DFT results

r2SCAN meta-GGA gives InGa₂P₃ [I4̄m2, No. 119] (-1.5% biaxial strain in the (001) plane) an energy relative to the unstrained cell of 4.142 meV/atom and a mean in-plane stress, positive in tension of -2.010 GPa.
PET-OMat-S+D3(BJ) (machine-learned potential) predicts that In₅AlAs₃Bi₃ [P3m1, No. 156] (-1% uniaxial strain along [11-20]) has an energy relative to the unstrained cell of 0.498 meV/atom and a uniaxial stress, positive in tension of -0.478 GPa.
PET-MAD-S 1.6 (machine-learned potential) gives chalcopyrite zinc silicon nitride (+3% biaxial strain in the (110) plane) an energy relative to the unstrained cell of 24.24 meV/atom and a mean in-plane stress, positive in tension of 12.11 GPa.
PET-OMAD-S+D3(BJ) (machine-learned potential) gives AlSiCN [P3m1, No. 156] (+3% biaxial strain in the (11-20) plane, other dimensions held) an energy relative to the unstrained cell of 27.79 meV/atom and a mean in-plane stress, positive in tension of 13.74 GPa.
r²SCAN+D3(BJ)-ATM gives Zr₂TaNbO₈F₂ [P2, No. 3] (+2.25% biaxial strain in the (001) plane, other dimensions held) an energy relative to the unstrained cell of 15.81 meV/atom and a mean in-plane stress, positive in tension of 7.974 GPa.
r2SCAN meta-GGA predicts that NaSrAlH₆ [F4̄3m, No. 216] (+1.5% shear strain between [001] and [110]) has an energy relative to the unstrained cell of 0.208 meV/atom and a shear stress of 0.397 GPa.
PET-MAD-S 1.6 (machine-learned potential) predicts that MgCdTeS [Pm, No. 6] (+1.8% shear strain between [001] and [010]) has an energy relative to the unstrained cell of 0.263 meV/atom and a shear stress of 0.176 GPa.
PET-OMat-S (machine-learned potential) predicts that NaGdSe₂ [R3̄m, No. 166] (-0.8% biaxial strain in the (0001) plane) has an energy relative to the unstrained cell of 1.023 meV/atom and a mean in-plane stress, positive in tension of -0.771 GPa.
r2SCAN meta-GGA gives chalcopyrite zinc tin diphosphide [I4̄2d, No. 122] (+2.4% biaxial strain in the (100) plane) an energy relative to the unstrained cell of 8.873 meV/atom and a mean in-plane stress, positive in tension of 2.546 GPa.
r2SCAN meta-GGA predicts that SiGe [P2₁, No. 4] (-1% uniaxial strain along [100]) has an energy relative to the unstrained cell of 1.173 meV/atom and a uniaxial stress, positive in tension of -1.910 GPa.
rVV10 predicts that beta-InSe [P63/mmc] (+1% uniaxial strain along [11-20]) has an energy relative to the unstrained cell of 0.458 meV/atom and a uniaxial stress, positive in tension of 0.466 GPa.
DFT (PBEsol) predicts that InAlP2 [P3m1] (-2.25% uniaxial strain along [0001], other dimensions held) has an energy relative to the unstrained cell of 5.657 meV/atom and a uniaxial stress, positive in tension of -3.559 GPa.
DFT (PBEsol) predicts that HfZrGe₂O₈ [I4̄m2, No. 119] (+1.6% biaxial strain in the (100) plane) has an energy relative to the unstrained cell of 8.528 meV/atom and a mean in-plane stress, positive in tension of 7.096 GPa.
r²SCAN+D3(BJ) gives ScIn₃AlN₅ [R3m, No. 160] (+2% uniaxial strain along [1-100]) an energy relative to the unstrained cell of 2.866 meV/atom and a uniaxial stress, positive in tension of 3.283 GPa.
MACE-MPA-0 (machine-learned potential) predicts that BeZnS2 [P3m1] (-2% uniaxial strain along [1-100]) has an energy relative to the unstrained cell of 2.237 meV/atom and a uniaxial stress, positive in tension of -2.064 GPa.
r²SCAN+D4 gives cadmium gallium oxide (CdGa₂O₄) [P4̄2m, No. 111] (+2.4% biaxial strain in the (001) plane) an energy relative to the unstrained cell of 7.261 meV/atom and a mean in-plane stress, positive in tension of 3.387 GPa.
N12 gives altaite (lead(II) telluride) (+2.25% uniaxial strain along [110], other dimensions held) an energy relative to the unstrained cell of 3.455 meV/atom and a uniaxial stress, positive in tension of 1.499 GPa.
r2SCAN meta-GGA gives Ca₄N₂ClI [P6̄m2, No. 187] (-3% uniaxial strain along [11-20]) an energy relative to the unstrained cell of 7.187 meV/atom and a uniaxial stress, positive in tension of -3.765 GPa.
r²SCAN+D3(BJ) predicts that Ca₃GeO [Imma, No. 74] (+1.5% biaxial strain in the (001) plane) has an energy relative to the unstrained cell of 4.245 meV/atom and a mean in-plane stress, positive in tension of 2.157 GPa.
r2SCAN meta-GGA predicts that InNbO4 [P2/c] (+3% shear strain between [100] and [010]) has an energy relative to the unstrained cell of 2.034 meV/atom and a shear stress of 1.803 GPa.
r²SCAN+D3(BJ)-ATM gives FrRb₂TaO₄ [I4̄2m, No. 121] (+1% biaxial strain in the (001) plane) an energy relative to the unstrained cell of 0.742 meV/atom and a mean in-plane stress, positive in tension of 0.513 GPa.
r²SCAN+D3(BJ)-ATM gives Al4SiC4 [P63mc] (+2.25% uniaxial strain along [11-20]) an energy relative to the unstrained cell of 5.776 meV/atom and a uniaxial stress, positive in tension of 7.295 GPa.
PET-OMAD-S (machine-learned potential) gives B2 VRu [Pm3̄m, No. 221] (-1% biaxial strain in the (111) plane) an energy relative to the unstrained cell of 3.364 meV/atom and a mean in-plane stress, positive in tension of -4.099 GPa.
DFT (PBEsol) gives TiRhAs [F4̄3m, No. 216] (+2% uniaxial strain along [111], other dimensions held) an energy relative to the unstrained cell of 5.337 meV/atom and a uniaxial stress, positive in tension of 5.172 GPa.